Computed values

Formula & Space group & Case & Method & Remark & Result \\
\hline
bare NiSi(010), in the setting Pnma, whose b is the shortest axis & - & surface Ni atom (bonded to 4 Si, and to C of the adsorbate; 0.1 Å below the adsorbate-free surface's top heavy atom) beside intact adsorbed CF, coverage 0.89 per nm² & RPBE ΔSCF on r2SCAN+rVV10 geometries & its lab check passed, but had no case like this; the thin slab distorts; the surface is metastable, as it has a lower form; its calibration, in a metal, may not carry over; a bond of the surface opens & core-level Ni 2p3/2 binding energy (from the Fermi level, calibrated to one measured line) 853.02 eV \\
gas-phase reaction Zr(NMe2)3(OtBu) → Zr(NMe2)3 + OtBu & - & - & PBE0-D3(BJ) & - & Zr-O distance to the leaving ligand in the reactant 1.941 Å; total Wiberg-Mayer bond order to the leaving ligand 0.93; relaxed force constant of the bond that breaks 342 N/m; Bader charge on the leaving ligand in the reactant -0.67 e; electronic dissociation energy to unrelaxed fragments 511 kJ/mol \\
gaseous CH2C(NH2)NH2 & - & 10 Pa in 100 Pa of N2 & unimolecular rate theory on ωB97M(2)//PBE0-D3(BJ) & the same calculation in ωB97M-V missed its lab check on main-group rates; faster routes may be missing & log10 of an upper bound on the total one-step unimolecular decomposition rate in s⁻¹ (100 °C) -33.5; log10 of an upper bound on the total one-step unimolecular decomposition rate in s⁻¹ (200 °C) -22.8; log10 of an upper bound on the total one-step unimolecular decomposition rate in s⁻¹ (300 °C) -15.8; log10 of an upper bound on the total one-step unimolecular decomposition rate in s⁻¹ (400 °C) -10.8; temperature at which an upper bound on the total one-step unimolecular decomposition rate reaches 0.01 s⁻¹ 710 °C \\
V_O in a TiN(001)/a-ZrO2/TiN(001) stack & - & 9.4 Å from the electrode's outer plane at interface 2, in the amorphous ZrO2, at a site bonded to 4 Zr, 8.6×10¹³ per cm² & LAK & one site in one model & number of Bader electrons that the electrode gains from the defect 0.24 \\
ZnTe & F-43m & APB on (110), after sliding sideways from the ideal structure, with 2×10²⁰ free holes per cm³ & HSE06 on r2SCAN geometries & not checked against measurements; the cell has little or no gap & fault energy 1186 mJ/m² \\
Ia-3 In2O3 containing 1.9×10²¹ W atoms/cm³ in place of 6.25% of the In atoms & - & periodic array of neutral dopants, site beside 6 O, at the undoped r2SCAN lattice, site symmetry 2, no spin-orbit coupling & LAK on r2SCAN geometries & the same calculation in HSE06 missed its lab check; another form is close in energy, and other methods may prefer it & Fermi level above the valence band edge 3.668 eV; rise of the absorption edge 1.769 eV; optical effective mass of the electrons 0.498 m_e; unscreened plasma energy 2.30 eV \\
SiH2(NEt2)2 adsorbed on bare W(110) & - & coverage 0.67 per nm², intact & r2SCAN+rVV10 & at best metastable, as a reacted form is lower in r2SCAN+rVV10 & shortest bond from adsorbate Si to surface W 2.53 Å; shortest bond from adsorbate N to surface W 2.34 Å; shortest bond from adsorbate H to surface W 1.81 Å; largest change in Si-H bond length on adsorption 0.205 Å; largest change in Si-N bond length on adsorption 0.141 Å; largest change in C-N bond length on adsorption 0.038 Å \\
clean GaN(000-1) 2x2, Ga adatom model & - & neutral C atom on N's site, 1.05 nm² cell & r2SCAN+rVV10 & the polar slab has an unscreened field & Bader charge of the C atom (in the top atomic layer (a site that bears an adatom)) -1.52 e; Bader charge of the C atom (in the top atomic layer (a threefold site)) -1.32 e; Bader charge of the C atom (in the third atomic layer) -1.43 e; Bader charge of the C atom (in the fifth atomic layer) -1.49 e \\
ReY2C2 & Pnma & r2SCAN structure, axes b < a < c & PBEsol & - & ballistic conductance per area (across the (111) plane) 0.285 ×10¹⁵ S/m² \\
Ti replacing Al at the coincidence interface of Al3Sc(111) with O-terminated α-quartz SiO2(0001) & - & one solute atom per 0.87 nm², matched at 3:4 surface cells, rotated by 30°, SiO2 strained by 1.7% and 1.7% & PBEsol & the same calculation in r2SCAN missed its lab check; an idealized interface, with no sites tried inside the SiO2; the partner has distorted; a lower structure may exist; the conductor would break within itself first; the fracture surfaces are metastable; the bare oxygen-rich face may have a lower form & Rice-Wang change in the work of separation per solute atom (negative if embrittling) (solute on the Al3Sc fracture surface) 0.35 eV \\
ZrHfO4 & Pc & Ge_Hf, polar orthorhombic phase, Hf and Zr in alternate (001) planes, charge -2, atom: O with 2 Zr at 2.06 to 2.18 Å, 1 Hf at 2.07 Å and 1 Ge at 2.66 Å, 2.7 Å from the defect & r2SCAN ΔSCF & such values missed their lab check & core-level O 1s binding-energy shift (relative to the same site in the perfect crystal) -1.00 eV; core-level O 1s binding-energy shift (relative to the mean over O's sites in the perfect crystal) -0.78 eV; initial-state part of the O 1s shift (relative to the same site in the perfect crystal) -0.85 eV; final-state (screening) part of the O 1s shift (relative to the same site in the perfect crystal) -0.15 eV \\
O vacancy filled by one H in amorphous In-Ga-Zn oxide, In:Ga:Zn atomic ratio 1:1:2 & - & charge -1, with H bonded to Ga at 1.61 Å, Zn at 1.84 Å, Zn at 2.18 Å, and 2.39 Å from the nearest O & r²SCAN & a learned potential made the glass; this method's wavenumbers just missed their lab check & highest harmonic wavenumber of H 1719 cm-1; Bader charge of H -0.45 e \\
silver cluster (n = 4) on a bare TaC(100) substrate & - & lowest form found, unreacted with the surface & PBEsol & the same calculation in r2SCAN+rVV10 missed its lab check & binding energy per atom against isolated adatoms (positive if bound) 0.60 eV; energy to detach one atom as an isolated adatom 1.06 eV; energy per atom relative to the bulk metal 0.67 eV; binding energy per atom against free atoms (positive if bound) 2.42 eV; energy to split into adsorbed clusters of 2 and 2 atoms 1.33 eV \\
RuO4 adsorbed on H-terminated Si(100)-(2×1) with one H per dimer atom & - & coverage 0.85 per nm², intact & r2SCAN+rVV10 & not checked against measurements; the gap nearly closes, so it's sensitive to the cell and method; at best metastable, as a reacted form is lower in r2SCAN+rVV10; a bond of the surface opens & adsorption energy (negative if bound) -3.32 eV \\
t-phase HfO2 (space group P42/nmc) with 6.25 cation% Y and 6.25 cation% Ta & - & clamped to the polar phase's (001) plane at -2% biaxial strain, in its own lowest orientation, one quasi-random Hf28Y2Ta2O64 cell & PBEsol & the same calculation in r2SCAN+rVV10 missed its lab check; the tetragonal cell is distorted, and is tetragonal only on average & mean static permittivity (at fixed strain) 30.7; static permittivity normal to the film (at fixed strain, with its fourfold axis along the film's normal) 19.9; lowest principal static permittivity (at fixed strain) 19.8; middle principal static permittivity (at fixed strain) 32.9; highest principal static permittivity (at fixed strain) 39.3 \\
gaseous Hf(OH)3 & - & name: trihydroxohafnium & ωB97X-D3(BJ) & - & Hirshfeld charge on the Hf atom 0.67 e; Hirshfeld charge on each hydroxo ligand -0.22 e; Hirshfeld spin population on the Hf atom 0.95; Hirshfeld spin population on each hydroxo ligand 0.02 \\
Mo & Im-3m & [001](110) slip & r²SCAN & - & slip vector length 3.151 Å \\
bixbyite In2O3 & - & Cu_In, charge +1, spin 3/2, on the In site with 6 O at a mean 2.18 Å, about C1 symmetry, nucleus: In with 5 O at 2.09 to 2.18 Å, 3.49 Å from the atom with the most spin & HSE06 & the ground state is unsure & quadrupole coupling eQVzz/h of ¹¹⁵In -143 MHz; field-gradient asymmetry η 0.87; net spin on the atom (in its Voronoi cell) -0.007 electrons; net s spin on the atom (in its PAW sphere) -0.010 electrons; net p spin on the atom (in its PAW sphere) -0.009 electrons; net d spin on the atom (in its PAW sphere) 0.008 electrons \\
Br adatom on the Si-terminated (10-12) surface of TaSi2 & - & - & rev-vdW-DF2 & - & shortest bond from adsorbate Br to surface Si 2.38 Å; shortest bond from adsorbate Br to surface Ta 2.77 Å \\
α-Al2O3 & - & nearest-neighbor C_O–C_Al pair, charge -3, C1 symmetry & r²SCAN & - & bond length C-C (at the defect) 1.248 Å; net spin moment 0 μB \\
Σ3 (110)/(114)[1-10] asymmetric tilt grain boundary in fluorite NiSi2 & - & - & r²SCAN & not checked against measurements; the cut leaves faces that lie above the crystal's plain ones & work of separation 2.16 J/m² \\
elementary step CCCCC* → CCCC* + C* on RhAl(110) with mixed Al/Rh termination & - & - & harmonic transition-state theory on rev-vdW-DF2 & this method missed its lab check on barriers & log10 of the forward rate constant in s⁻¹ (200 °C) -10.1; log10 of the forward rate constant in s⁻¹ (300 °C) -6.2; log10 of the forward rate constant in s⁻¹ (400 °C) -3.4; log10 of the backward rate constant in s⁻¹ (300 °C, per site at unit coverages) 2.3 \\
(101) face of alpha-cristobalite SiO2 carrying 4.9 hydroxyls per square nanometre as single silanols & - & C atom (in C6H14O3V; bonded to H, O and 2 C; one of 2 alike) of the adsorbed product of the step O-H* + VO(OiPr)3 → O-VO(OiPr)2* + iPrOH, coverage 0.61 per nm² & r2SCAN ΔSCF on r2SCAN+rVV10 geometries & not checked against measurements; the product may have lower forms & core-level C 1s binding-energy shift (relative to C bonded to H, O and 2 C in gaseous VO(OiPr)3) 0.23 eV; initial-state part of the C 1s shift (relative to C bonded to H, O and 2 C in gaseous VO(OiPr)3) 0.76 eV; final-state (screening) part of the C 1s shift (relative to C bonded to H, O and 2 C in gaseous VO(OiPr)3) -0.53 eV \\
diffusion of the Ir vacancy in bulk IrAl & - & - & RPBE & the same calculation in r2SCAN missed its lab check & migration barrier 4.24 eV \\